Within HSE, Cl_{O} in Bi₂₅GaO₃₉ (P1, #1) (site 1a: 0.16 1.0 0.71) is found to have a transition level above valence band (+1/-1) of 2.90 eV and a transition level below conduction band (+1/-1) of 0.53 eV.
Within HSE, Oᵢ in BaNiO₂ (Cmcm, #63) is found to have a transition level above valence band (-1/-2) of 1.31 eV and a transition level below conduction band (-1/-2) of 1.37 eV.
Li_{Hg} in CsLiHgTe₂ (I-4m2, #119) was studied in HSE, where its transition level above valence band (+1/-1) equals 0.15 eV and its transition level below conduction band (+1/-1) equals 1.35 eV.
Within HSE, Se vacancy in 2H-WSe2 (P63/mmc) is found to have a transition level above valence band (0/-1) of 1.15 eV and a transition level below conduction band (0/-1) of 0.30 eV.
Al_{Zr} in Zr₃O₃N₂ (Cmcm, #63) (4c position, (x, y, z) = (0, 0.19, 0.25)) was studied in DD-RSH-CAM (remark: further charges may be stable), where its transition level above valence band (0/-1) equals 1.13 eV and its transition level below conduction band (0/-1) equals 3.69 eV.
Within HSE, Cl_{O} in CsCa(N₃)₃·H₂O (P-1, #2) is found to have a transition level above valence band (+1/-1) of 2.37 eV and a transition level below conduction band (+1/-1) of 3.04 eV.
Hᵢ in ordered Hg₀.₇₅Cd₀.₂₅S (Pmn2₁, #31) was studied in DD-RSH-CAM, where its transition level above valence band (+1/0) equals 1.12 eV and its transition level below conduction band (+1/0) equals 0.00 eV.
La on In's site in LaInS3 (Pnma) was studied in HSE (remark: further charges may be stable), where its transition level above valence band (+2/0) equals 0.21 eV and its transition level below conduction band (+2/0) equals 1.58 eV.
N_{O} in ordered Hf₀.₂₅Ti₀.₇₅O₂ (P-1, #2) (2i site at (0.04, 0.04, 0.38)) was studied in r2SCAN with HSE06 band edges (remark: further charges may be stable), where its transition level above valence band (+3/-1) equals 1.57 eV and its transition level below conduction band (+3/-1) equals 2.49 eV.
C_{Si} in Al₄SiC₄ (P6₃mc, #186) was studied in r2SCAN with HSE06 band edges, where its transition level above valence band (+1/0) equals 0.42 eV and its transition level below conduction band (+1/0) equals 1.51 eV.
F_{O} in C₄H₈Li₂O₈ (P-1, #2) (2i site at (0.34, 0.23, 0.47)) was studied in r2SCAN+rVV10 with HSE06 band edges, where its transition level above valence band (+1/0) equals 3.70 eV and its transition level below conduction band (+1/0) equals 2.75 eV.
F_{O} in Ba₂Ga₆O₁₁ (Pnnm, #58) (8h position, fractional coordinates 0.18, 0.55, 0.16) was studied in HSE, where its transition level above valence band (+1/-1) equals 4.28 eV and its transition level below conduction band (+1/-1) equals 0.26 eV.
Cl_{S} in copper(I) tetrathiomolybdate (Cu₂MoS₄) (P-42m, #111) was studied in HSE, where its transition level above valence band (+1/0) equals 0.90 eV and its transition level below conduction band (+1/0) equals 0.93 eV.
Within HSE, V_{Ga} in ordered In₀.₂₅Ga₀.₇₅N (Cm, #8) (site 2a: 0.75 0 0.09) (remark: further charges may be stable) is found to have a transition level above valence band (-1/-2) of 1.67 eV, a transition level below conduction band (-1/-2) of 0.51 eV, a transition level above valence band (-2/-3) of 1.86 eV and a transition level below conduction band (-2/-3) of 0.32 eV.
Sc_{Ca} in calcium scandate (CaSc₂O₄) (Cmcm, #63) was studied in r2SCAN with HSE06 band edges, where its transition level above valence band (+1/0) equals 4.46 eV and its transition level below conduction band (+1/0) equals 0.03 eV.
In_{Cd} in ordered Mg₀.₂₅Cd₀.₂₅Zn₀.₅Se (I-42m, #121) was studied in HSE (remark: further charges may be stable), where its transition level above valence band (+1/0) equals 2.40 eV and its transition level below conduction band (+1/0) equals 0.03 eV.
Within r2SCAN with HSE06 band edges, V_{Sb} in β-antimony tetroxide (C2/c, #15) (on the 4e position, fractional coordinates 0, 0.21, 0.25) is found to have a transition level above valence band (-2/-3) of 1.45 eV and a transition level below conduction band (-2/-3) of 2.06 eV.
Within DD-RSH-CAM, Geᵢ in ordered Ge₀.₇₅Si₀.₂₅O₂ (P3₂21, #154) (remark: further charges may be stable) is found to have a transition level above valence band (+4/+3) of 2.80 eV, a transition level below conduction band (+4/+3) of 6.28 eV, a transition level above valence band (+3/+2) of 2.80 eV, a transition level below conduction band (+3/+2) of 6.28 eV, a transition level above valence band (+2/0) of 5.09 eV and a transition level below conduction band (+2/0) of 3.99 eV.
Li_{Zn} in wurtzite-stannite copper zinc silicon selenide was studied in HSE, where its transition level above valence band (0/-1) equals 0.07 eV and its transition level below conduction band (0/-1) equals 1.68 eV.
Within HSE, interstitial Zr in K2Zr(BO3)2 (R-3m) (remark: further charges may be stable) is found to have a transition level above valence band (+4/+3) of 1.65 eV, a transition level below conduction band (+4/+3) of 3.65 eV, a transition level above valence band (+3/+2) of 2.68 eV, a transition level below conduction band (+3/+2) of 2.62 eV, a transition level above valence band (+2/+1) of 3.49 eV and a transition level below conduction band (+2/+1) of 1.80 eV.
Sc_{Mo} in orthorhombic scandium molybdate (8d site (0.14, 0.4, 0.38)) was studied in r2SCAN with HSE06 band edges, where its transition level above valence band (-2/-3) equals 3.34 eV and its transition level below conduction band (-2/-3) equals 1.80 eV.
Er on Tb's site in Sr2TbAlSe5 (Cmc21) was studied in r2SCAN+rVV10 with HSE06 band edges (remark: 4f levels left out), where its transition level above valence band (+1/0) equals 0.00 eV and its transition level below conduction band (+1/0) equals 2.46 eV.
Within r²SCAN, the O_{F}–O_{F} center in fluorite calcium fluoride is found to have a transition level above valence band (+2/+1) of 1.26 eV, a transition level above valence band (+1/0) of 3.16 eV and a transition level above valence band (0/-2) of 4.15 eV.
Within DD-RSH-CAM, Bi_{Ag} in silver bismuth sulfide (AgBiS₂) (R-3m, #166) (remark: further charges may be stable) is found to have a transition level above valence band (+2/+1) of 1.03 eV, a transition level below conduction band (+2/+1) of 0.00 eV, a transition level above valence band (+1/0) of 1.03 eV and a transition level below conduction band (+1/0) of 0.00 eV.